{"compound": "amorphous HfF4", "system": "reaction Hf* + 4 F* + 2 HI(g) → Hf vacancy + HfF2I2(g) + 2 HF(g) at a top Hf atom (originally bonded to 6 F), 1.39 nm² cell", "method": "HSE06-D3(BJ)//r2SCAN+rVV10", "remark": "r2SCAN+rVV10 missed its lab check on which materials etch; one site of one small amorphous model", "overall reaction energy per removed atom [eV]": 3.17}
{"compound": "α-AlF3(01-12) with a single AlF3 ad-unit", "system": "reaction Al* + 3 F* + 2 HCl(g) → AlFCl2(g) + 2 HF(g) at the added Al atom (originally bonded to 5 F), cell area 1.92 nm²", "method": "ωB97M-V//r2SCAN+rVV10", "remark": "r2SCAN+rVV10 missed its lab check on which materials etch", "overall reaction energy per removed atom [eV]": 3.75}
{"compound": "Cl-terminated m-HfO2(-111) (9.2 Cl nm⁻²)", "system": "reaction Hf* + 4 Cl* + HCOOH(g) → Hf vacancy + HfCl3(HCOO)(g) + HCl(g) at a top Hf atom (originally bonded to 4 O and 3 Cl), cell area 1.31 nm²", "method": "HSE06-D3(BJ)//r2SCAN+rVV10", "remark": "r2SCAN+rVV10 missed its lab check on which materials etch; includes the strain of a crowded layer; may include a rearrangement of the surface", "overall reaction energy per removed atom [eV]": 2.05}
{"compound": "fluorinated α-Al2O3(0001), θ(F) = 15.3 nm⁻²", "system": "reaction Al* + 3 F* + CH3OH(g) → Al vacancy + AlF2(OCH3)(g) + HF(g) at a top Al atom (originally bonded to 3 O and 3 F), cell area 1.37 nm²", "method": "r2SCAN+rVV10", "remark": "this method missed its lab check on which materials etch", "overall reaction energy per removed atom [eV]": 5.34}
{"compound": "β-ZrF4(100)", "system": "reaction Zr* + 4 F* + Hdmae(g) → Zr vacancy + ZrF3(dmae)(g) + HF(g) (dmae = 2-dimethylaminoethoxide) at a top Zr atom (originally bonded to 6 F), 1.54 nm² cell", "method": "ωB97M-V//r2SCAN+rVV10", "remark": "r2SCAN+rVV10 missed its lab check on which materials etch", "overall reaction energy per removed atom [eV]": 3.18}
{"compound": "bulk SnF4 crystal", "space_group": "I4/mmm", "system": "etch reaction SnF4(s) + 4 Hacac(g) → Sn(acac)4(g) + 4 HF(g)", "method": "RPBE//r2SCAN+rVV10", "remark": "only r2SCAN+rVV10 has a lab check's verdict", "overall reaction energy per removed atom [eV]": 2.44}
{"compound": "F-terminated bixbyite In2O3(111) (3.4 F nm⁻²)", "system": "reaction In* + 3 F* + 2 Sn(acac)2(g) → In vacancy + InF(acac)2(g) + 2 SnF(acac)(g) at a top In atom (originally bonded to 3 O and 3 F), cell area 1.78 nm²", "method": "rev-vdW-DF2//r2SCAN+rVV10", "remark": "r2SCAN+rVV10 missed its lab check on which materials etch", "overall reaction energy per removed atom [eV]": 3.97}
{"compound": "bulk ZrF4 crystal", "space_group": "C2/c", "system": "etch reaction ZrF4(s) + 2 HCl(g) → ZrF2Cl2(g) + 2 HF(g)", "method": "RPBE//r2SCAN+rVV10", "remark": "only r2SCAN+rVV10 has a lab check's verdict", "overall reaction energy per removed atom [eV]": 0.85}